Simulation summary

Formula & Space group & Theory & Remark & Heat of formation [eV atom⁻¹] \\
\hline
hexagonal AuTi2C & P6_3/mmc, no. 194 & hybrid DFT (HSE06) & - & -0.75 \\
monoclinic SnTiZrS6 & Cm, no. 8 & DFT (LDA) & doubtful: it includes the strain energy of another functional's geometry & -1.16 \\
triclinic In2YKI2Cl4 & P1, no. 1 & DFT (PBEsol) & - & -1.51 \\
orthorhombic PtCs2P2 & Cmcm, no. 63 & SCAN+rVV10 & - & -0.70 \\